Crystal  System  Method  Remark  min(apc, bpc, cpc) [angstrom]  Intermediate edge length of the pseudocubic cell [angstrom]  Longest pseudocubic axis [angstrom]
monoclinic (P21/c) Hf0.5Zr0.5O2 with Y on 6.25% of the cation sites, Gd on 6.25% of the cation sites and compensating vacancies on 3.12% of the O sites  stress-free, one quasi-random Hf14Zr14Y2Gd2O62 cell  PBEsol  not checked against measurements  5.161  5.215  5.314
monoclinic HfO2, space group P21/c, with Ca on 3.12% and Nb on 6.25% of cation sites  cell and ions relaxed to zero stress, single Hf29Nb2CaO64 SQS cell  r2SCAN  not checked against measurements  5.113  5.183  5.294
Y,Nb co-doped antipolar orthorhombic Pbca HfO2 with 3.12% Y and 3.12% Nb on the cation sites  cell and ions relaxed to zero stress, single Hf30YNbO64 SQS cell  r2SCAN  not checked against measurements  5.012  5.069  5.233
P21/c monoclinic phase of Hf0.5Zr0.5O2 with Yb dopants at 12.5% of cation sites and charge-neutralizing O vacancies at 3.12% of sites  cell and ions relaxed to zero stress, single Hf14Zr14Yb4O62 SQS cell  PBEsol  not checked against measurements  5.165  5.196  5.318
non-polar Pbcn phase of Hf0.5Zr0.5O2 with 6.25% of the cations replaced by Al and 6.25% by Ta  cell and ions relaxed to zero stress, single Hf14Zr14Al2Ta2O64 SQS cell  PBEsol  not checked against measurements  4.907  5.156  5.646
monoclinic (P21/c) HfO2 with Al on 12.5% of the cation sites and compensating vacancies on 3.12% of the O sites  clamped to the polar phase's (111) plane at 0% biaxial strain, in its own lowest orientation, one quasi-random Hf28Al4O62 cell  PBEsol  not checked against measurements  5.037  5.111  5.364
polar orthorhombic (Pca21) ZrO2 with Ge on 6.25% of the cation sites  clamped to the polar phase's (111) plane at +2% biaxial strain, in its own lowest orientation, one quasi-random Zr30Ge2O64 cell  r2SCAN  not checked against measurements; the best-oriented polar phase is strongly distorted  5.087  5.100  5.366
antipolar orthorhombic (Pbca) ZrO2 with Ba on 3.12% of the cation sites and compensating vacancies on 1.56% of the O sites  clamped to the polar phase's (001) plane at +3% biaxial strain, in its own lowest orientation, one quasi-random Zr31BaO63 cell  LDA  not checked against measurements  4.871  5.168  5.389
Gd,Ta co-doped antipolar orthorhombic Pbca HfO2 with 12.5% Gd and 12.5% Ta on the cation sites  cell and ions relaxed to zero stress, single Hf24Gd4Ta4O64 SQS cell  LDA  not checked against measurements  4.981  5.034  5.196
monoclinic (P21/c) ZrO2 with Si on 3.12% of the cation sites and uncompensated vacancies on 3.12% of the O sites  stress-free, one quasi-random Zr31SiO62 cell  r²SCAN+rVV10  not checked against measurements  5.132  5.209  5.297
vacancy-compensated Mg-doped Pca2₁ HfO2, Mg on 3.12% of cation sites and vacancies on 1.56% of O sites  εxx = εyy = +1% referred to the polar phase's (111) plane, this phase's own lowest-energy orientation, one SQS realization, Hf31MgO63  PBEsol  not checked against measurements  5.041  5.066  5.247
tetragonal (P42/nmc) phase of ZrO2 doped with Be on 9.38% of cation sites, with 4.69% of the O sites vacant for charge compensation  cell and ions relaxed to zero stress, single Zr29Be3O61 SQS cell  r²SCAN+rVV10  not checked against measurements; the tetragonal cell is distorted, and is tetragonal only on average  5.084  5.111  5.132
germanium-doped o-HfO2 (Pbcn), dopant content 25% of cation sites  cell and ions relaxed to zero stress, single Hf24Ge8O64 SQS cell  r2SCAN  not checked against measurements  4.804  5.085  5.597
Al-doped Pbcn HfO2 (6.25 cat.% Al) with compensating O vacancies on 1.56% of O sites  εxx = εyy = -3% referred to the polar phase's (001) plane, this phase's own lowest-energy orientation, one SQS realization, Hf30Al2O63  r²SCAN+rVV10  not checked against measurements  4.848  5.066  5.736
P42/nmc tetragonal ZrO2 containing 9.38% silicon on the metal sites  cell and ions relaxed to zero stress, single Zr29Si3O64 SQS cell  HSE06  not checked against measurements; the tetragonal cell is distorted, and is tetragonal only on average  5.038  5.043  5.247
antipolar ZrO2 (orthorhombic, Pbca, No. 61) with cation-site occupancies of 6.25% Y and 3.12% Si and a compensating O-site vacancy fraction of 1.56%  cell and ions relaxed to zero stress, single Zr29Y2SiO63 SQS cell  r²SCAN+rVV10  not checked against measurements  5.055  5.106  5.254
monoclinic (P21/c) Hf0.5Zr0.5O2 with Fe on 6.25% of the cation sites and compensating vacancies on 1.56% of the O sites  stress-free, one quasi-random Hf15Zr15Fe2O63 cell  LDA  not checked against measurements  5.067  5.136  5.228
antipolar orthorhombic (Pbca) ZrO2 with Ce on 3.12% of the cation sites  stress-free, one quasi-random Zr31CeO64 cell  r²SCAN+rVV10  -  5.047  5.096  5.269
Hf0.5Zr0.5O2, tetragonal, S.G. P42/nmc, cation sites 9.38% Ga and 9.38% V  cell and ions relaxed to zero stress, single Hf13Zr13Ga3V3O64 SQS cell  LDA  not checked against measurements; the tetragonal cell is distorted, and is tetragonal only on average  4.982  4.994  5.183
antipolar orthorhombic (Pbca) HfO2  clamped to the polar phase's (011) plane at +2% biaxial strain, in its own lowest orientation  LDA  not checked against measurements  4.954  5.019  5.286
Al-doped antipolar orthorhombic Pbca Hf0.5Zr0.5O2 with 6.25% Al on the cation sites and 1.56% charge-compensating O vacancies on the O sites  εxx = εyy = +2% referred to the polar phase's (001) plane, this phase's own lowest-energy orientation, one SQS realization, Hf15Zr15Al2O63  r²SCAN+rVV10  not checked against measurements  4.919  5.119  5.345
HfO2, tetragonal, S.G. P42/nmc, cation sites 12.5% La and 6.25% W  cell and ions relaxed to zero stress, single Hf26La4W2O64 SQS cell  HSE06  not checked against measurements; the tetragonal cell is distorted, and is tetragonal only on average  5.135  5.146  5.342
monoclinic ZrO2, space group P21/c, with Y on 12.5% and Ta on 12.5% of cation sites  cell and ions relaxed to zero stress, single Zr24Y4Ta4O64 SQS cell  r²SCAN+rVV10  not checked against measurements  5.132  5.249  5.280
tetragonal (P42/nmc) ZrO2 with Y on 12.5% of the cation sites and compensating vacancies on 3.12% of the O sites, with the dopants filling adjacent cation planes in turn, normal to the polar phase's a axis  stress-free, Zr28Y4O62 cell  r²SCAN+rVV10  -  5.112  5.140  5.174